Simulation summary

We ran DFT-LDA on a parallel InSe bilayer along the AbbA BccB → AbbA CaaC sliding path (P⊥ = 1 GPa, sites bottom → top, anions uppercase) (remark: not checked against measurements) and found that its line energy of a shear domain wall in the Frenkel-Kontorova model is 0.860 eV/nm, its tensile domain wall energy (Frenkel-Kontorova model) is 1.439 eV/nm and its Frenkel–Kontorova width of a tensile-type domain wall is 4.32 nm.

When methoxo(methyl)bis(methylcyclopentadienyl)hafnium adsorbed on amorphous Si3N4 with 4.3 NH2 and 4.3 NH per nm² (1.16 nm² cell) is calculated with r2SCAN+rVV10 (remark: one patch of a glass that a learned potential made; the slab has a lower form), the minimum interatomic distance between O of the adsorbed molecule and H of the substrate surface is 2.02 Å and the net Bader charge on the adsorbed molecule is 0.00 e.

When lithium tantalate in R3c (LiNbO3 structure, under uniaxial tensile stress along [2-1-10]) is calculated with r2SCAN meta-GGA, the relative change in volume ΔV/V0 under 10% tensile strain is 8.0 %, the relative change in volume ΔV/V0 under 12.5% tensile strain is 10.3 % and the relative change in volume ΔV/V0 under 15% tensile strain is 12.5 %.

We ran DD-r2SCAN on a Zn–B defect pair (Zn_Si–B_Si) in c-silicon (most stable configuration of each charge state) and found that its minimum eigenvalue of the elastic dipole tensor P(q = -1), electron chemical potential at the VBM (positive for a defect that expands the host) is -8.5 eV, its elastic dipole tensor, middle principal component, q = -1, EF at VBM, positive if the defect expands the lattice is -3.4 eV and its largest eigenvalue of the defect force-dipole tensor at charge -1, with the Fermi level at the valence band edge (positive when the defect expands the lattice) is -3.4 eV.